We ran RPBE//rev-vdW-DF2 on SiH4(ads) → SiH3(ads) + H(ads) on Mo3Si(110) (Si termination, Si precoverage 17.7 nm⁻²) (A = 1.35 nm²) (remark: the surface itself rearranges; the layer rearranges into a lower form than its reference; the saddle has no imaginary mode on a rigid slab; the search may have missed a lower arrangement of the layer) and found that its Ea,rev (from separately adsorbed products) is 1.52 eV.

We ran RPBE//rev-vdW-DF2 on the reaction CH3CH2OH* → CH2CH2OH* + H* on Ru(0001) precovered with 9.8 CO per nm² (1.02 nm² cell) and found that its Ea,rev (from separately adsorbed products) is 0.93 eV and its ΔETS relative to the clean surface (gas-phase reference for both) is 1.03 eV.

We ran r2SCAN+rVV10//rev-vdW-DF2 on Si2H6* → 2 SiH3* over Ni–Si-terminated NiSi(111) bearing 8.6 CO per nm² (A = 1.16 nm²) (remark: the same calculation in rev-vdW-DF2 missed its lab check on clean surfaces' barriers; the surface itself rearranges; the layer rearranges into a higher form than its reference, and a lower one may exist; the saddle has no imaginary mode on a rigid slab; DFT didn't follow the whole path) and found that its Ea,rev (from separately adsorbed products) is 2.36 eV.

When the reaction CHC* → CH* + C* on Ru/Si-terminated CsCl-type RuSi(110) precovered with 14.4 Si per nm² (0.97 nm² cell) is calculated with optB88-vdW//rev-vdW-DF2 (remark: the same calculation in rev-vdW-DF2 missed its lab check on clean surfaces' barriers; the surface itself rearranges; an adsorbed state may be short-lived), the Ea,rev (from separately adsorbed products) is 3.07 eV.

We ran optB88-vdW//rev-vdW-DF2 on the decomposition of surface-bound CH3CH2I to surface-bound CH2CH2I and H on Mo(110) with 8.9 coadsorbed Cl atoms per nm² (A = 1.12 nm²) (remark: the same calculation in rev-vdW-DF2 missed its lab check on clean surfaces' barriers; the layer rearranges into a higher form than its reference, and a lower one may exist; the barrier may be too high, as the path starts above the reactants' lowest state) and found that its Ea,rev (from separately adsorbed products) is 0.47 eV.

When SiH2I2* → SiHI2* + H* over Si-terminated tetragonal MoSi2(112) in the presence of 1.8 C6H6 per nm² (A = 1.65 nm²) is calculated with optB88-vdW//rev-vdW-DF2 (remark: the same calculation in rev-vdW-DF2 missed its lab check on clean surfaces' barriers; an adsorbed state may be short-lived), the Ea,rev (from separately adsorbed products) is 1.27 eV.

When the reaction SiH2I2* → SiH2I* + I* on Co/Si-terminated CoSi(100) precovered with 4.3 PF3 per nm² (1.17 nm² cell) is calculated with RPBE//rev-vdW-DF2 (remark: only an estimate, as no saddle converged), the Ea,rev (from separately adsorbed products) is 2.39 eV and the transition-state energy referenced to the vapor-phase reactant is 2.58 eV.

We ran RPBE//rev-vdW-DF2 on the decomposition of Al(CH3)3* to Al(CH3)2* + CH3* on CH3-covered Al/Ni-terminated NiAl(110) at 5.3 CH3/nm² (A = 0.94 nm²) (remark: the saddle has no imaginary mode on a rigid slab) and found that its Ea,rev (from separately adsorbed products) is 0.44 eV.